1. HfRuFe4 (F-43m): r2SCAN meta-GGA lowest optical phonon at the zone centre (negative if imaginary) 148.6 cm⁻¹
2. ordered Ga0.2Al0.8P0.4As0.6 (I-4m2, No. 119), uniaxial strain ε = -0.75% along [110]: DFT (PBEsol) lowest optical phonon at the zone centre (negative if imaginary) 71.24 cm⁻¹, mean electronic relative permittivity 9.513, long-wavelength refractive index (mean over directions) 3.084
3. BaSrO4 (Pmmn), 2 + 2 superlattice: DFT (PBEsol) mean electron effective mass 0.71 electron masses
4. ordered Al0.5Ga0.5N (Pmc21, No. 26): PET-OMat-S (machine-learned potential) energy of mixing from AlN and GaN in the P63mc structure 3.349 meV/atom
5. NiIr3 (Pm-3m): DFT-LDA bulk modulus 357 GPa
6. Cu3AuCa2 (Cm, No. 8): DFT (PBEsol) volume 18.7 Å³ per atom
7. ordered CaHgSi0.5Ge0.5 (P-6m2, No. 187): MS0 density of states within about 0.2 eV of the Fermi level 0.249 states/eV per atom
8. Ga3PAsSb (C222, No. 21): HSE06 hybrid DFT volume 23.9 Å³ per atom
9. Heusler MnNi2Sb (Fm-3m): SevenNet-0 (machine-learned potential) formation energy -0.14 eV per atom
10. PbGe5 (P-4m2, No. 115): PET-OMAD-S (machine-learned potential) elastic constant C44 31.22 GPa, Poisson's ratio (Hill average) 0.291, longitudinal speed of sound in a polycrystal 3.771 km/s, transverse speed of sound in a polycrystal 2.049 km/s, elastic Debye temperature 231.0 K
11. TiIn3 (I4/mmm): HISS elastic constant C13 44.55 GPa, elastic constant C33 150.0 GPa, elastic constant C44 42.04 GPa, Poisson's ratio (Hill average) 0.273, longitudinal speed of sound in a polycrystal 4.388 km/s, transverse speed of sound in a polycrystal 2.454 km/s
12. GaCu2Ba (C2/m, No. 12): HSE06 hybrid DFT (remark: doubtful) density of states within about 0.4 eV of the Fermi level 0.494 states/eV per atom
13. LaLuSbTe (R3m): MACE-MPA-0 (machine-learned potential) formation energy -1.30 eV per atom
14. Cu2MnSiS3Te (Cm): HSE06 hybrid DFT (remark: not the ground state) net magnetic moment 0.62 μB per atom
15. WZ InP, (11-20)-plane biaxial strain: -2.4%: DFT (PBEsol) (remark: doubtful) mean electronic relative permittivity 11.00, long-wavelength refractive index (mean over directions) 3.317 [observed: unstrained InP (F-43m): electronic permittivity = 9.6 (300 K), refractive index = 3.549 (at 619.9 nm, spectroscopic ellipsometry)]
16. CuSbTe2 (Pnma): PET-OMAD-S (machine-learned potential) shear modulus (Hill average) 16.41 GPa, Young's modulus (Hill average) 42.98 GPa, Poisson's ratio (Hill average) 0.310, longitudinal speed of sound in a polycrystal 3.031 km/s, transverse speed of sound in a polycrystal 1.591 km/s, elastic Debye temperature 174.0 K [observed: CuSbTe2 (phase not stated): Debye temperature = 175 K]